{"compound": "BrCN", "space_group": "Pmmn", "system": "P = 8 GPa", "method": "HSE06+D3", "maximum first-shell bond length around nitrogen [Å]": 1.154, "volumetric change [%]": -33.09}
{"compound": "Al4NP3", "space_group": "Amm2", "system": "biaxially strained by +1.5% in the (001) plane", "method": "DFT-PBEsol", "maximum first-shell bond length around nitrogen [Å]": 2.130, "out-of-plane strain ε_⊥ for the (001) orientation [%]": -1.768}
{"compound": "AlGaN3Sc", "space_group": "Imm2", "system": "biaxially strained by -1% in the (001) plane", "method": "DFT-r2SCAN", "maximum first-shell bond length around nitrogen [Å]": 2.197, "out-of-plane strain ε_⊥ for the (001) orientation [%]": 0.446}
{"compound": "InN3Sc2", "space_group": "Immm", "method": "DFT-r2SCAN", "maximum first-shell bond length around nitrogen [Å]": 2.336}
{"compound": "Ca2FN2", "space_group": "C2/c", "system": "biaxially strained by +2% in the (001) plane", "method": "DFT-r2SCAN", "maximum first-shell bond length around nitrogen [Å]": 1.330, "out-of-plane strain ε_⊥ for the (001) orientation [%]": -1.179}
{"compound": "AlB2GaN4", "space_group": "Pm", "system": "biaxially strained by +3% in the (010) plane", "method": "DFT-r2SCAN", "maximum first-shell bond length around nitrogen [Å]": 1.686, "out-of-plane strain ε_⊥ for the (010) orientation [%]": -1.124}
{"compound": "Ga2InN4Sc", "space_group": "P2/m", "system": "under uniaxial strain of +3% in the [001] direction", "method": "DFT-r2SCAN", "maximum first-shell bond length around nitrogen [Å]": 2.332, "mean transverse strain ε_trans [%]": -0.714}
{"compound": "MoN3Sc", "space_group": "Ama2", "method": "DFT-HSE06", "maximum first-shell bond length around nitrogen [Å]": 1.946}
{"compound": "MgNZr3", "space_group": "Pmmm", "system": "under uniaxial strain of -2.4% in the [100] direction", "method": "DFT-r2SCAN", "maximum first-shell bond length around nitrogen [Å]": 2.233, "mean transverse strain ε_trans [%]": 0.439}
{"compound": "InB3N4", "space_group": "Cm", "system": "+1% biaxial strain in the (001) plane", "method": "DFT-r2SCAN", "maximum first-shell bond length around nitrogen [Å]": 1.616, "out-of-plane strain ε_⊥ for the (001) orientation [%]": -0.761}
{"compound": "AsN3Nb2Ta2", "space_group": "Pmm2", "system": "biaxially strained by -0.8% in the (001) plane", "method": "DFT-r2SCAN", "maximum first-shell bond length around nitrogen [Å]": 2.313, "out-of-plane strain ε_⊥ for the (001) orientation [%]": 0.531}
{"compound": "CGa3GeN3", "space_group": "Pm", "system": "P = 1.5 GPa", "method": "DFT-r2SCAN", "maximum first-shell bond length around nitrogen [Å]": 1.976, "volumetric change [%]": -0.762}
{"compound": "orthorhombic MgN2Si", "space_group": "Pna21", "system": "under uniaxial strain of +2.4% in the [100] direction", "method": "DFT-r2SCAN", "maximum first-shell bond length around nitrogen [Å]": 1.774, "mean transverse strain ε_trans [%]": -0.603}
{"compound": "Al4As3Ga2N3", "space_group": "Cm", "system": "under uniaxial strain of +1.6% in the [100] direction", "method": "DFT-PBEsol", "maximum first-shell bond length around nitrogen [Å]": 2.111, "mean transverse strain ε_trans [%]": -0.451}
{"compound": "CaN2Cl2", "space_group": "C2/m", "system": "+0.8% biaxial strain in the (001) plane", "method": "HSE06+D3", "maximum first-shell bond length around nitrogen [Å]": 1.102, "out-of-plane strain ε_⊥ for the (001) orientation [%]": -0.430}
{"compound": "wurtzite-derived Mg2SbN3", "space_group": "Cmc21", "system": "-1.6% uniaxial strain along [001]", "method": "DFT-r2SCAN", "maximum first-shell bond length around nitrogen [Å]": 2.159, "mean transverse strain ε_trans [%]": 0.436}
{"compound": "GaMg2N4P", "space_group": "Pmn21", "system": "biaxially strained by +1.6% in the (001) plane", "method": "DFT-r2SCAN", "maximum first-shell bond length around nitrogen [Å]": 1.690, "out-of-plane strain ε_⊥ for the (001) orientation [%]": -0.938}
{"compound": "Mg3N3Ta", "space_group": "Cmcm", "system": "biaxially strained by -2% in the (100) plane", "method": "DFT-r2SCAN", "maximum first-shell bond length around nitrogen [Å]": 2.303, "out-of-plane strain ε_⊥ for the (100) orientation [%]": 1.930}
{"compound": "AgCNO", "space_group": "P21/m", "system": "biaxially strained by +1% in the (001) plane", "method": "r²SCAN+D3(BJ)", "maximum first-shell bond length around nitrogen [Å]": 1.198, "out-of-plane strain ε_⊥ for the (001) orientation [%]": -0.880}
{"compound": "AlN2Sc", "space_group": "Pmmn", "system": "under uniaxial strain of -1.5% in the [100] direction", "method": "DFT-r2SCAN", "maximum first-shell bond length around nitrogen [Å]": 2.230, "mean transverse strain ε_trans [%]": 0.281}
{"compound": "Al2NP", "space_group": "Pmc21", "system": "under uniaxial strain of -3% in the [010] direction", "method": "DFT-r2SCAN", "maximum first-shell bond length around nitrogen [Å]": 1.975, "mean transverse strain ε_trans [%]": 0.807}
{"compound": "Hf2N6Ti3Zr", "space_group": "C2/m", "system": "P = 3 GPa", "method": "DFT-r2SCAN", "maximum first-shell bond length around nitrogen [Å]": 2.249, "volumetric change [%]": -1.078}
{"compound": "GaInN4Sc2", "space_group": "Amm2", "system": "under uniaxial strain of -3.6% in the [100] direction", "method": "DFT-r2SCAN", "maximum first-shell bond length around nitrogen [Å]": 2.163, "mean transverse strain ε_trans [%]": 1.064}
{"compound": "Al2Be2NP5Si2", "space_group": "P1", "system": "under uniaxial strain of -2.4% in the [100] direction", "method": "DFT-r2SCAN", "maximum first-shell bond length around nitrogen [Å]": 2.009, "mean transverse strain ε_trans [%]": 0.485}